First-principles data

| compound | symmetry | case | functional | remark | result |
|---|---|---|---|---|---|
| tetragonal Sc2Ba2O5 | P4/mmm, no. 123 | - | MS2 | - | direction-averaged hole mass mh (harmonic mean) 1.146 mₑ |
| monoclinic Al5CsS8 | C2/m, no. 12 | - | r2SCAN | - | direction-averaged hole mass mh (harmonic mean) 0.673 mₑ |
| orthorhombic GeSiO4 | Fdd2, no. 43 | +3% uniaxial deformation along [001] | vdW-DF-cx | - | direction-averaged hole mass mh (harmonic mean) 2.181 mₑ; elastic strain energy 2.269 meV atom⁻¹; uniaxial normal stress (compression negative) 1.718 GPa |
| triclinic C28H12F4N4O2S2 | P-1, no. 2 | - | LDA | doubtful: the gap is so narrow that the bands may be inverted | direction-averaged hole mass mh (harmonic mean) 1.936 mₑ |
| Sr4Sb2S | I4/mmm | - | r2SCAN | - | direction-averaged hole mass mh (harmonic mean) 0.379 mₑ; VRH shear modulus G 19.59 GPa; E_Hill 49.76 GPa; Hill-averaged Poisson ratio 0.270; polycrystalline longitudinal elastic wave velocity vl 3.939 km s⁻¹ |
| rhombohedral Mn2HgGeO6 | R3, no. 146 | - | PBEsol | doubtful: the gap is so narrow that the bands may be inverted | direction-averaged hole mass mh (harmonic mean) 1.937 mₑ |
| Hf4Ni4TlInSb2 | I-4 | on the lattice of Hf4Pt4TlInSb2 | PBEsol | doubtful: the gap is so narrow that the bands may be inverted | direction-averaged hole mass mh (harmonic mean) 0.531 mₑ |
| wurtz-kesterite ZnCu2SiS4 | - | - | r2SCAN | doubtful | direction-averaged hole mass mh (harmonic mean) 0.848 mₑ |
| monoclinic Al3Ga3ScN7 | Cm, no. 8 | [010] axis strained by -4.5%, remaining dimensions unchanged | r2SCAN | - | direction-averaged hole mass mh (harmonic mean) 0.943 mₑ; elastic strain energy 29.16 meV atom⁻¹; uniaxial normal stress (compression negative) -18.52 GPa |
| tetragonal HfCs2Br5I | I4mm, no. 107 | - | r²SCAN+rVV10 | - | direction-averaged hole mass mh (harmonic mean) 0.856 mₑ; median ħω of optical transitions 8.083 eV |
| orthorhombic TlCsF2 | Amm2, no. 38 | - | PBEsol | doubtful | direction-averaged hole mass mh (harmonic mean) 0.823 mₑ |
| monoclinic CdLiKS2 | C2/m, no. 12 | - | LDA | - | direction-averaged hole mass mh (harmonic mean) 0.739 mₑ |
| cubic Xe | Im-3m, no. 229 | - | LDA | doubtful | direction-averaged hole mass mh (harmonic mean) 1.038 mₑ |
| O2IF | Cc | - | rev-vdW-DF2 | doubtful: it relaxed to a cell whose proportions differ from the given one's by over 8% | direction-averaged hole mass mh (harmonic mean) 2.159 mₑ |
| rhombohedral Sc2CF2 | R-3m, no. 166 | - | r²SCAN+rVV10 | doubtful | direction-averaged hole mass mh (harmonic mean) 1.060 mₑ |
| trigonal Ga5In3Se5S3 | P3m1, no. 156 | -0.75% (0001) biaxial strain | rev-vdW-DF2 | - | direction-averaged hole mass mh (harmonic mean) 0.247 mₑ; elastic strain energy 0.993 meV atom⁻¹; mean in-plane normal stress in the tension-positive convention -0.760 GPa |